1. rhombohedral KCd4P3 [R-3m]: r2SCAN formation enthalpy -0.30 eV/atom
2. rhombohedral SbFeO3 [R3c], spins ferromagnetic: LDA formation enthalpy -1.48 eV/atom
3. tetragonal BaAl2ZrO6 [P4/mmm]: r2SCAN (remark: doubtful: it includes the strain energy of another functional's geometry) formation enthalpy -3.19 eV/atom
4. YSc7N8 [P2/m]: PET-OMat-S (machine-learned potential) formation enthalpy -1.92 eV/atom
5. rhombohedral TiMoGe [R3m]: r2SCAN formation enthalpy 0.00 eV/atom
6. monoclinic Cr3Se4 [C2/m], spins ferromagnetic: LDA (remark: doubtful: it includes the strain energy of another functional's geometry) formation enthalpy -0.32 eV/atom
7. trigonal ZrNbCN [P3m1]: PBE formation enthalpy -1.06 eV/atom
8. orthorhombic FePtNi2 [Pmma]: PET-OMat-S (machine-learned potential) formation enthalpy -0.15 eV/atom
9. trigonal Sn4Si3C [P3m1]: r2SCAN formation enthalpy 0.65 eV/atom
10. trigonal ordered In0.5Al0.5N [P3m1]: optB88-vdW formation enthalpy -0.77 eV/atom
11. TaNbMo2C2 [P3m1], P3m1 order with 20% unlike pairs: PET-OMat-S (machine-learned potential) formation enthalpy -0.36 eV/atom
12. tetragonal CoFePtNi9 [P4mm]: PBE formation enthalpy -0.05 eV/atom
13. GaBPSb [Pmm2]: rVV10 (remark: doubtful: it includes the strain energy of another functional's geometry) formation enthalpy 0.13 eV/atom
14. hexagonal ScZnSi [P-6m2]: PBEsol formation enthalpy -0.58 eV/atom
15. orthorhombic GaAlPSb [Pmm2]: PBE formation enthalpy -0.27 eV/atom
16. Hf2NS [Pmm2]: LDA formation enthalpy -1.70 eV/atom